Crystal  Space group  Functional  Remark  Result
Ga2AlB2Sb5  R3m, #160  PBEsol  -  elastic constant C44 33.04 GPa; Poisson's ratio (Hill average) 0.257; Vickers hardness (empirical estimate) 5.591 GPa; longitudinal speed of sound in a polycrystal 4.546 km/s; transverse speed of sound in a polycrystal 2.600 km/s; elastic Debye temperature 297.5 K
IrCoCuAl  F-43m, #216  HSE06  -  elastic constant C44 113.6 GPa; largest spin moment on one atom 1.810 μB; Poisson's ratio (Hill average) 0.334
Si3Ge2Sn  I-4m2  GFN1-xTB (tight binding)  -  elastic constant C44 37.52 GPa; Poisson's ratio (Hill average) 0.311; Vickers hardness (empirical estimate) 5.058 GPa; longitudinal speed of sound in a polycrystal 5.526 km/s; transverse speed of sound in a polycrystal 2.892 km/s; elastic Debye temperature 333.6 K
ordered Cd0.25Hg0.5Zn0.25Te  R3m, #160  PBEsol  -  elastic constant C44 13.76 GPa; Poisson's ratio (Hill average) 0.341; longitudinal speed of sound in a polycrystal 3.036 km/s; transverse speed of sound in a polycrystal 1.493 km/s; elastic Debye temperature 156.0 K
Co3PdGeSi3  R3, #146  PET-OMat-S (machine-learned potential)  -  elastic constant C44 69.82 GPa; Poisson's ratio (Hill average) 0.325; longitudinal speed of sound in a polycrystal 6.059 km/s; transverse speed of sound in a polycrystal 3.083 km/s; elastic Debye temperature 447.9 K
V4Rh  I4/m, #87  SevenNet-l3i5 (machine-learned potential)  -  elastic constant C44 53.31 GPa; Poisson's ratio (Hill average) 0.397; longitudinal speed of sound in a polycrystal 5.506 km/s; transverse speed of sound in a polycrystal 2.278 km/s; elastic Debye temperature 321.4 K
In3PAs2  P63mc, #186  PBEsol  -  elastic constant C44 22.33 GPa; Poisson's ratio (Hill average) 0.299; Vickers hardness (empirical estimate) 4.069 GPa; longitudinal speed of sound in a polycrystal 4.197 km/s; transverse speed of sound in a polycrystal 2.248 km/s; elastic Debye temperature 248.3 K
ordered HfZn0.5Cd0.5  P4/mmm, #123  PET-MAD-S 1.6 (machine-learned potential)  doubtful: it relaxed to a cell whose proportions differ from the given one's by over 8%  elastic constant C44 77.27 GPa; Poisson's ratio (Hill average) 0.276; longitudinal speed of sound in a polycrystal 3.872 km/s; transverse speed of sound in a polycrystal 2.155 km/s; elastic Debye temperature 267.3 K